Relaxed structures from a DFT study of Cl on O's site next to N on O's site in Cu2O (Pn-3m)

They can include metastable forms and reference structures, such as a clean host or a free molecule. Learned potentials proposed many of the starting structures, and made any amorphous part.

A periodic cell (ClCu80NO38), relaxed in HSE06:
120
Lattice="-8.5633 4.2816 8.5633 8.5633 -8.5633 4.2816 8.5633 4.2816 8.5633" pbc="T T T"
Cu 1.093 -1.049 1.105
O 2.117 -2.171 2.144
Cu 3.196 -1.155 3.237
Cu 1.013 1.003 3.391
O 4.287 -4.312 4.29
O 4.279 -0.138 4.318
O -0.078 -0.102 4.386
Cu 7.477 -3.175 5.333
Cu 7.533 -7.443 5.397
Cu 5.366 -5.356 5.37
Cu 3.216 -3.259 5.371
Cu 5.361 -1.151 5.407
Cu 1.048 -1.147 5.416
Cu -1.101 1.044 5.416
Cu 3.259 0.984 5.383
O 2.206 2.122 6.398
O 6.456 -6.388 6.456
O 2.16 -2.194 6.453
O 6.449 -2.172 6.491
O -2.138 2.161 6.452
O 6.49 2.153 6.535
Cu -5.344 3.149 7.422
Cu 7.533 -5.331 7.522
Cu 1.065 -3.258 7.495
Cu 5.359 -3.249 7.523
Cu 9.665 -3.178 7.493
Cu 3.222 -1.101 7.5
Cu 7.518 -1.075 7.524
Cu -1.051 -1.02 7.494
Cu -3.212 1.082 7.511
Cu 1.118 1.086 7.48
Cu 5.381 1.068 7.532
Cu -1.085 3.238 7.528
Cu 3.227 3.225 7.488
Cu 7.559 3.245 7.576
O -4.211 4.173 8.446
O 4.274 -4.326 8.556
O 8.637 -4.282 8.569
O 0.035 0.037 8.552
O 4.28 -0.01 8.552
O 8.584 0.009 8.574
Cu 5.356 -5.364 9.639
Cu 3.205 -3.244 9.612
Cu 7.54 -3.215 9.614
Cu 1.077 -1.07 9.603
Cu 5.367 -1.077 9.6
Cu -1.054 1.074 9.631
Cu 3.218 1.091 9.592
Cu 7.504 1.085 9.617
Cu -3.179 3.143 9.599
Cu 1.043 3.258 9.631
Cu 5.336 3.257 9.614
Cu 9.668 -5.352 9.673
Cu 11.742 -3.169 9.718
Cu 9.617 -1.062 9.664
Cu 13.963 -5.201 9.921
O 2.16 2.186 10.642
O 6.422 2.175 10.644
O 2.13 -2.162 10.664
O 6.453 -2.137 10.651
O -2.133 2.103 10.725
O 10.637 -2.13 10.766
Cu 5.397 -3.251 11.694
Cu 3.196 -1.065 11.688
Cu -1.093 -1.039 11.712
Cu 1.056 1.145 11.692
Cu 5.342 1.098 11.682
Cu 3.216 3.24 11.735
Cu -3.154 5.07 11.7
Cu 1.093 -3.188 11.785
Cu 9.566 -3.192 11.835
Cu 13.919 -3.179 11.796
Cu 7.481 -1.058 11.762
Cu 11.744 -1.08 11.809
Cu -3.208 1.028 11.777
Cu 9.601 1.062 11.788
Cu -1.078 3.196 11.8
Cu 7.45 3.177 11.797
Cu 1.026 5.344 11.797
Cu 5.365 5.377 11.776
O 4.265 0.022 12.715
O -0.064 0.102 12.731
O 4.283 4.296 12.816
O 0.058 -4.216 12.909
O 8.489 -4.236 12.907
O 12.818 -4.232 12.854
O 8.518 0.021 12.862
O -0.016 4.262 12.89
Cu 5.398 -1.151 13.65
Cu 1.02 -0.902 13.834
Cu 3.242 1.099 13.822
Cu 3.43 -3.252 13.867
Cu 11.735 -3.19 13.928
Cu 9.578 -1.065 13.934
Cu 7.454 1.096 13.939
Cu 1.089 3.198 13.922
Cu 5.344 3.251 13.908
Cu 3.195 5.341 13.883
Cu 7.359 -3.174 13.968
Cu -1.059 5.353 13.975
O 2.109 6.396 14.945
N 6.235 -2.14 14.994
O 10.653 -2.145 14.997
O 2.188 2.119 14.956
O 6.417 2.218 14.997
Cl 2.327 -1.933 15.194
Cu 7.514 -1.169 15.966
Cu 3.229 3.202 16.047
Cu 1.072 5.341 16.045
Cu 5.022 -1.104 16.053
Cu 11.75 -1.096 16.052
Cu 5.359 1.323 16.232
O 8.538 -0.049 17.087
O 4.278 4.284 17.132
O 4.385 0.142 17.315
Cu 9.605 -1.098 18.161
Cu 7.501 1.042 18.171
Cu 5.362 3.225 18.207
Cu 3.2 5.338 18.199
O 6.436 2.122 19.25

A periodic cell (ClCu80NO38), relaxed in DD-r2SCAN (12.1% exact exchange):
120
Lattice="-8.4975 4.2487 8.4975 8.4975 -8.4975 4.2487 8.4975 4.2487 8.4975" pbc="T T T"
Cu 1.083 -1.027 1.102
O 2.099 -2.143 2.133
Cu 3.176 -1.137 3.216
Cu 1.038 1.037 3.377
O 8.548 -8.426 4.315
O 4.256 -4.282 4.255
O -0.059 -0.08 4.334
O 4.264 -0.132 4.284
Cu 5.326 -5.314 5.331
Cu 3.193 -3.234 5.325
Cu 7.433 -3.168 5.292
Cu 7.477 -7.375 5.364
Cu 1.045 -1.128 5.362
Cu 5.334 -1.145 5.363
Cu -1.087 1.04 5.366
Cu 3.242 0.961 5.355
O 6.407 -6.33 6.417
O 2.143 -2.173 6.395
O 6.415 -2.163 6.437
O -2.126 2.141 6.397
O 2.19 2.097 6.351
O 6.431 2.158 6.468
Cu 1.057 -3.228 7.432
Cu 9.577 -3.129 7.446
Cu 3.202 -1.091 7.432
Cu -1.054 -1.028 7.43
Cu 1.11 1.066 7.422
Cu -5.311 3.141 7.381
Cu 3.203 3.195 7.432
Cu 7.477 -5.281 7.476
Cu 5.325 -3.222 7.463
Cu 7.466 -1.063 7.463
Cu -3.193 1.078 7.455
Cu 5.343 1.069 7.462
Cu -1.072 3.202 7.464
Cu 7.494 3.231 7.512
O -4.208 4.164 8.416
O 4.241 -4.287 8.488
O 8.571 -4.238 8.518
O 0.029 0.022 8.477
O 4.256 -0.008 8.475
O 8.514 0.023 8.506
O -0.053 4.27 8.551
Cu 3.181 -3.216 9.539
Cu 1.066 -1.068 9.526
Cu 5.325 -1.069 9.523
Cu 3.199 1.074 9.519
Cu 7.442 1.088 9.545
Cu -3.167 3.125 9.534
Cu 5.291 3.236 9.547
Cu 5.312 -5.318 9.566
Cu 9.582 -5.307 9.622
Cu 7.472 -3.187 9.551
Cu 11.619 -3.159 9.625
Cu 9.537 -1.044 9.587
Cu -1.046 1.055 9.551
Cu 1.048 3.212 9.561
Cu 13.808 -5.155 9.844
O 2.114 -2.143 10.584
O 6.388 -2.124 10.579
O -2.116 2.08 10.634
O 2.148 2.149 10.574
O 6.371 2.167 10.57
O 10.551 -2.108 10.679
Cu 5.334 -3.221 11.622
Cu -1.086 -1.05 11.621
Cu 3.172 -1.055 11.606
Cu 1.051 1.11 11.612
Cu 5.303 1.091 11.6
Cu -3.096 5.008 11.594
Cu 1.084 -3.156 11.702
Cu 9.499 -3.174 11.738
Cu 13.803 -3.162 11.702
Cu 11.652 -1.071 11.716
Cu 7.418 -1.047 11.671
Cu -3.179 1.012 11.679
Cu 9.524 1.062 11.698
Cu -1.071 3.16 11.709
Cu 3.193 3.206 11.653
Cu 7.401 3.167 11.704
Cu 1.016 5.302 11.71
Cu 5.325 5.339 11.691
O 4.239 0.018 12.628
O -0.054 0.064 12.643
O 4.251 4.263 12.719
O 12.713 -4.2 12.76
O 8.45 0.024 12.761
O -0.025 4.229 12.792
Cu 5.385 -1.158 13.524
Cu 3.218 1.105 13.706
Cu 3.38 -3.193 13.798
Cu 7.331 -3.171 13.849
Cu 11.639 -3.165 13.825
Cu 9.504 -1.053 13.826
Cu 1.039 -0.901 13.758
Cu 7.39 1.086 13.833
Cu 1.076 3.177 13.816
Cu 5.299 3.218 13.804
Cu 3.172 5.304 13.777
Cu -1.055 5.32 13.867
O 2.169 2.107 14.839
O 2.1 6.357 14.832
N 6.221 -2.139 14.863
O 10.567 -2.126 14.886
O 6.346 2.179 14.891
Cl 2.36 -1.847 15.145
Cu 7.496 -1.178 15.823
Cu 5.028 -1.11 15.919
Cu 11.661 -1.085 15.928
Cu 3.202 3.182 15.924
Cu 1.063 5.312 15.92
Cu 5.263 1.309 16.111
O 8.474 -0.047 16.951
O 4.238 4.259 17.003
O 4.29 0.103 17.148
Cu 9.534 -1.085 18.022
Cu 7.432 1.027 18.023
Cu 5.313 3.197 18.06
Cu 3.17 5.307 18.063
O 6.376 2.097 19.093

A periodic cell (ClCu80NO38, charge +1, net moment 1 μB), relaxed in r2SCAN:
120
Lattice="-8.4939 4.2469 8.4939 8.4939 -8.4939 4.2469 8.4939 4.2469 8.4939" pbc="T T T"
Cu 1.017 -0.93 1.101
O 2.058 -2.089 2.086
Cu 3.16 -1.073 3.156
Cu 1.069 1.086 3.191
O 4.264 -0.052 4.215
O 0.007 0.018 4.245
O 4.234 -4.237 4.293
Cu 7.441 -7.348 5.322
Cu 5.309 -5.286 5.344
Cu 3.172 -3.171 5.337
Cu 7.41 -3.21 5.304
Cu 5.292 -1.129 5.305
Cu 1.066 -1.042 5.307
Cu -1.079 1.041 5.318
Cu 3.211 1.015 5.292
O 6.378 -6.325 6.411
O 6.327 -2.204 6.392
O 2.109 -2.104 6.383
O -2.173 2.056 6.395
O 2.173 2.101 6.363
N 6.496 2.098 6.357
Cu 5.211 1.153 7.308
Cu 7.314 3.476 7.302
Cu 1.039 -3.175 7.418
Cu 9.539 -3.18 7.434
Cu -1.071 -1.082 7.424
Cu 3.185 -1.037 7.423
Cu 1.067 1.066 7.4
Cu 7.702 1.065 7.379
Cu -1.097 3.152 7.409
Cu 3.22 3.174 7.438
Cu -5.48 3.467 7.372
Cu 7.459 -5.301 7.48
Cu 5.26 -3.237 7.474
Cu -3.215 0.985 7.461
Cu 7.448 -1.362 7.6
O -0.01 0.011 8.449
O 8.528 -4.255 8.539
O 4.265 0.022 8.458
O 4.283 4.245 8.5
O 4.209 -4.271 8.579
O 8.466 -0.149 8.594
Cu 1.063 -1.008 9.534
Cu 5.31 -1.047 9.533
Cu -1.101 1.042 9.507
Cu 3.185 1.063 9.514
Cu -3.239 3.17 9.526
Cu 1.045 3.177 9.489
Cu 5.351 3.171 9.549
Cu 5.26 -5.362 9.612
Cu 9.6 -5.328 9.569
Cu 3.149 -3.198 9.625
Cu 7.431 -3.204 9.581
Cu 11.741 -3.233 9.574
Cu 9.637 -1.105 9.603
Cu 7.478 0.875 9.792
O 10.699 -2.172 10.648
O 6.369 -2.104 10.614
O 2.142 -2.028 10.618
O -2.192 2.075 10.561
O 2.106 2.121 10.556
O 6.397 2.11 10.638
Cu 1.057 1.078 11.644
Cu -1.099 3.134 11.58
Cu 3.193 3.155 11.615
Cu 1.079 5.243 11.59
Cu 9.589 -3.22 11.664
Cu 13.831 -3.16 11.694
Cu 1.092 -3.115 11.665
Cu 5.326 -3.14 11.705
Cu 7.442 -1.065 11.696
Cu 11.712 -1.077 11.715
Cu -1.06 -1.016 11.663
Cu 3.206 -0.991 11.697
Cu -3.228 1.047 11.676
Cu 5.315 1.089 11.713
Cu 9.536 1.065 11.663
Cu 7.446 3.192 11.686
Cu -3.152 5.281 11.679
Cu 5.342 5.294 11.667
O -0.028 4.205 12.607
O 8.468 -4.256 12.682
O 4.245 -4.19 12.745
O -0.011 -4.134 12.722
O 0.014 0.024 12.729
O 4.299 4.175 12.673
O 4.265 0.035 12.788
O 8.524 -0.02 12.761
Cu -1.193 5.361 13.501
Cu 7.424 -3.183 13.744
Cu 1.01 3.119 13.676
Cu 11.72 -3.188 13.811
Cu 3.195 -3.141 13.827
Cu 5.327 -1.056 13.816
Cu 9.589 -1.07 13.824
Cu 1.073 -1.021 13.807
Cu 7.456 1.029 13.827
Cu 3.158 1.081 13.817
Cu 5.331 3.129 13.779
Cu 3.197 5.127 13.797
O 6.389 -2.141 14.848
O 2.062 2.148 14.836
O 2.123 -2.084 14.877
O 10.658 -2.13 14.88
O 6.371 2.082 14.871
Cl 1.837 6.01 15.186
Cu 7.448 -1.104 15.946
Cu 5.313 1.033 15.943
Cu 3.185 3.098 15.942
Cu 3.206 -1.066 15.952
Cu 11.661 -1.088 16.003
O 4.304 -0.057 17.018
O 8.504 -0.001 16.978
O 4.18 4.214 17.017
Cu 7.443 1.09 18.028
Cu 5.425 -1.113 18.055
Cu 5.293 3.185 18.055
Cu 3.174 5.27 18.146
Cu 9.702 -0.755 18.212
O 6.386 2.154 19.105

A periodic cell (ClCu80NO38), relaxed in r2SCAN:
120
Lattice="-8.4939 4.2469 8.4939 8.4939 -8.4939 4.2469 8.4939 4.2469 8.4939" pbc="T T T"
Cu 1.075 -1.008 1.095
O 2.09 -2.105 2.148
Cu 3.184 -1.139 3.252
Cu 1.055 1.1 3.377
O 4.274 -4.294 4.27
O -0.038 -0.053 4.304
O 4.285 -0.123 4.295
Cu 5.352 -5.323 5.344
Cu 3.199 -3.239 5.324
Cu 7.483 -3.208 5.319
Cu 1.055 -1.114 5.336
Cu 7.496 -7.377 5.353
Cu 5.356 -1.151 5.361
Cu 3.242 0.945 5.373
Cu -1.071 1.047 5.356
O 6.437 -6.34 6.428
O 2.134 -2.174 6.379
O 6.445 -2.173 6.423
O -2.117 2.129 6.409
O 2.191 2.1 6.351
O 6.419 2.141 6.434
Cu 1.053 -3.228 7.427
Cu 5.353 -3.232 7.448
Cu 3.195 -1.091 7.415
Cu -1.068 -1.025 7.414
Cu 1.1 1.076 7.418
Cu 5.335 1.063 7.447
Cu -5.302 3.158 7.408
Cu 3.21 3.194 7.43
Cu 7.468 -5.279 7.515
Cu 9.563 -3.073 7.497
Cu 7.484 -1.064 7.453
Cu -3.199 1.089 7.47
Cu -1.072 3.2 7.473
Cu 7.484 3.216 7.472
O 4.267 -4.303 8.468
O 8.559 -4.214 8.539
O -0.001 0.04 8.462
O 4.247 -0.011 8.467
O 8.514 0.044 8.496
O -4.283 4.223 8.488
O -0.056 4.271 8.561
Cu 3.19 -3.229 9.492
Cu 1.047 -1.065 9.481
Cu 5.306 -1.078 9.518
Cu -1.071 1.067 9.548
Cu 3.185 1.066 9.512
Cu 7.435 1.095 9.541
Cu 5.323 -5.325 9.57
Cu 9.557 -5.291 9.65
Cu 7.441 -3.184 9.57
Cu 11.595 -3.147 9.627
Cu 9.526 -1.028 9.586
Cu -3.218 3.174 9.579
Cu 1.036 3.2 9.57
Cu 5.286 3.229 9.552
Cu 13.786 -5.14 9.849
O 2.104 -2.155 10.514
O 6.343 -2.137 10.596
O -2.139 2.096 10.628
O 2.128 2.125 10.58
O 6.365 2.162 10.579
O 10.536 -2.089 10.687
Cu 3.14 -1.092 11.598
Cu -1.075 -1.044 11.637
Cu 1.047 1.08 11.635
Cu 5.289 1.07 11.587
Cu -3.049 5.005 11.609
Cu 5.286 -3.217 11.66
Cu 9.489 -3.166 11.742
Cu 13.805 -3.159 11.698
Cu 1.104 -3.146 11.691
Cu 7.393 -1.053 11.666
Cu 11.651 -1.069 11.727
Cu -3.176 1.007 11.679
Cu 9.514 1.076 11.692
Cu -1.071 3.149 11.712
Cu 3.184 3.182 11.653
Cu 7.406 3.176 11.695
Cu 1.025 5.289 11.716
Cu 5.341 5.321 11.685
O 4.222 -0.008 12.608
O 0 0 12.69
O 8.448 0.017 12.741
O 4.253 4.247 12.704
O 0.041 -4.186 12.767
O 12.715 -4.198 12.759
O -0.002 4.199 12.793
Cu 3.087 -3.004 13.534
Cu 1.211 -1.185 13.477
Cu 5.388 -1.172 13.506
Cu 3.226 1.114 13.677
Cu 11.635 -3.168 13.824
Cu 9.5 -1.052 13.819
Cu 7.394 1.08 13.817
Cu 1.096 3.149 13.823
Cu 5.299 3.2 13.792
Cu 3.19 5.298 13.769
Cu 7.314 -3.171 13.853
Cu -1.043 5.293 13.856
O 2.133 6.365 14.827
N 6.225 -2.123 14.865
O 10.559 -2.13 14.881
O 2.192 2.087 14.851
O 6.34 2.157 14.882
Cl 2.4 -1.757 15.219
Cu 7.515 -1.177 15.812
Cu 5.035 -1.1 15.916
Cu 11.671 -1.098 15.913
Cu 3.211 3.181 15.929
Cu 1.077 5.325 15.907
Cu 5.249 1.323 16.127
O 8.473 -0.044 16.958
O 4.221 4.277 17.016
O 4.264 0.105 17.144
Cu 9.547 -1.086 18.016
Cu 7.423 1.034 18.02
Cu 5.31 3.213 18.059
Cu 3.162 5.339 18.073
O 6.377 2.114 19.092

A periodic cell (ClCu80NO38), relaxed in HSEsol:
120
Lattice="-8.4545 4.2272 8.4545 8.4545 -8.4545 4.2272 8.4545 4.2272 8.4545" pbc="T T T"
Cu 1.08 -1.026 1.094
O 2.09 -2.136 2.12
Cu 3.16 -1.137 3.2
Cu 1.028 1.019 3.356
O 4.235 -4.258 4.237
O -0.062 -0.086 4.318
O 4.237 -0.141 4.27
Cu 7.441 -7.34 5.335
Cu 5.3 -5.287 5.306
Cu 3.176 -3.218 5.303
Cu 7.395 -3.15 5.267
Cu 1.039 -1.126 5.341
Cu 5.306 -1.144 5.343
Cu -1.081 1.033 5.341
Cu 3.227 0.964 5.323
O 2.182 2.089 6.319
O 6.377 -6.301 6.382
O 2.131 -2.165 6.369
O 6.382 -2.156 6.411
O -2.112 2.131 6.366
O 6.405 2.14 6.441
Cu -5.284 3.121 7.337
Cu 7.442 -5.258 7.435
Cu 1.046 -3.216 7.395
Cu 5.296 -3.21 7.428
Cu 9.539 -3.126 7.405
Cu 3.184 -1.088 7.401
Cu 7.429 -1.061 7.428
Cu -1.045 -1.017 7.396
Cu -3.174 1.07 7.416
Cu 1.105 1.066 7.384
Cu 5.316 1.061 7.428
Cu -1.07 3.19 7.43
Cu 3.185 3.183 7.396
Cu 7.461 3.213 7.476
O 4.218 -4.271 8.446
O 0.031 0.029 8.437
O 4.232 -0.009 8.435
O -4.18 4.136 8.362
O 8.53 -4.221 8.471
O 8.476 0.018 8.463
Cu 5.285 -5.295 9.517
Cu 3.164 -3.203 9.49
Cu 7.439 -3.173 9.5
Cu 1.062 -1.059 9.478
Cu 5.299 -1.064 9.476
Cu 9.492 -1.04 9.541
Cu -1.041 1.055 9.504
Cu 3.182 1.073 9.469
Cu 7.409 1.08 9.493
Cu -3.148 3.107 9.481
Cu 1.036 3.204 9.512
Cu 5.267 3.222 9.493
Cu 9.543 -5.282 9.563
Cu 11.571 -3.134 9.588
Cu 13.761 -5.132 9.791
O 2.103 -2.133 10.528
O 6.361 -2.114 10.523
O 2.137 2.147 10.513
O 6.343 2.158 10.509
O 10.497 -2.097 10.631
O -2.107 2.073 10.583
Cu 3.157 -1.049 11.541
Cu 1.047 1.114 11.549
Cu 5.279 1.09 11.533
Cu -3.095 4.985 11.549
Cu 5.313 -3.209 11.557
Cu 1.08 -3.142 11.639
Cu 13.735 -3.138 11.645
Cu -1.077 -1.038 11.563
Cu 7.383 -1.044 11.61
Cu -3.165 1.011 11.625
Cu 9.477 1.054 11.638
Cu -1.063 3.146 11.65
Cu 7.364 3.148 11.644
Cu 3.177 3.195 11.589
Cu 1.007 5.274 11.649
Cu 5.299 5.311 11.63
Cu 9.446 -3.153 11.684
Cu 11.594 -1.064 11.66
O 4.217 0.025 12.553
O -0.051 0.075 12.576
O 0.054 -4.156 12.747
O 8.39 -4.196 12.741
O 12.649 -4.174 12.693
O 8.406 0.024 12.695
O -0.022 4.204 12.728
O 4.229 4.241 12.654
Cu 5.345 -1.141 13.458
Cu 3.205 1.092 13.642
Cu 3.386 -3.179 13.727
Cu 1.032 -0.895 13.681
Cu 1.074 3.157 13.746
Cu 5.274 3.205 13.733
Cu 3.155 5.277 13.706
Cu 7.276 -3.147 13.784
Cu 11.579 -3.147 13.755
Cu 9.451 -1.049 13.756
Cu 7.352 1.079 13.763
Cu -1.05 5.29 13.794
N 6.163 -2.125 14.792
O 10.509 -2.116 14.809
O 2.162 2.093 14.765
O 6.322 2.177 14.813
O 2.085 6.324 14.752
Cl 2.337 -1.857 15.052
Cu 7.424 -1.163 15.754
Cu 4.953 -1.106 15.836
Cu 11.596 -1.082 15.849
Cu 3.186 3.165 15.843
Cu 1.059 5.282 15.838
Cu 5.261 1.299 16.028
O 8.422 -0.05 16.863
O 4.22 4.234 16.916
O 4.29 0.12 17.079
Cu 9.48 -1.082 17.927
Cu 7.395 1.024 17.934
Cu 5.29 3.184 17.974
Cu 3.157 5.277 17.97
O 6.349 2.091 19
